Simulation summary

Sn2In3IrSc3 [#189] by r²SCAN → number of electrons in occupied 3d states per Sc atom 1.8, mean energy of the filled scandium 3d states measured from the Fermi level -2.07 eV, number of electrons in occupied 5d states per Ir atom 8.1, mean energy of the filled iridium 5d states measured from the Fermi level -3.04 eV, number of electrons in occupied 5s states per In atom 1.1, mean energy of the filled indium 5s states measured from the Fermi level -6.70 eV
Am2RbSbS8 [#8] by r2SCAN+rVV10 → number of electrons in occupied 4p states per Rb atom 6.0, mean energy of the filled rubidium 4p states measured from the Fermi level -10.30 eV, number of electrons in occupied 6d states per Am atom 2.2, number of electrons in occupied 5f states per Am atom 6.3, mean energy of the filled americium 5f states measured from the Fermi level -1.29 eV, number of electrons in occupied 5s states per Sb atom 1.7
Pt9ScSb2 [#123] by r²SCAN → absorption cross section per unit volume of a small sphere in water from 400 to 700 nm 8.3 μm²/μm³, absorption cross section per unit volume of a small sphere in water from 700 to 1350 nm 2.8 μm²/μm³
ZnGeTeO6 [#149] by r2SCAN with spin–orbit coupling → SOC-induced valence-band spin splitting 0.00 meV, spin splitting Δ_CB 0.00 meV
GaCr3Nb2 [#166] by r²SCAN → niobium 4d density of states at the Fermi energy per eV per niobium atom 0.56, chromium 3d density of states at the Fermi energy per eV per chromium atom 0.56, gallium 4s density of states at the Fermi energy per eV per gallium atom 0.025, gallium 4p density of states at the Fermi energy per eV per gallium atom 0.16
Zr3HfSb4 [#146] by r²SCAN → enthalpy of formation -0.76 eV atom⁻¹
NaSrPaO4 [Imma] by r²SCAN → hull distance 93 meV/atom, cohesive energy per atom 6.13 eV atom⁻¹, ρ_calc 5.21 g/cm^3, formation energy with SOC -3.199 eV atom⁻¹
C16H30NiO6 [#2] by r2SCAN+rVV10 → saturation magnetization 0.055 T
AgPtIO6 [P-31c] by r²SCAN → m* of holes parallel to the (001) plane 3.1 mₑ, hole eff. mass (c direction) 1.2 mₑ
Mo3W8Ta [#12] by r²SCAN → reflectivity (450 nm) 54 %, reflectivity (550 nm) 56 %, reflectivity (633 nm) 59 %, reflectivity (650 nm) 59 %
half-Heusler IrMnSb [#216] by r²SCAN → d ln M/d ln V 0.65, bulk modulus under hydrostatic loading 137 GPa
Ti3TaTe8 [R-3m] by r2SCAN+rVV10 → lightness (L*) 62, CIELAB a* -5, b* -2, C* value in CIELAB color space 6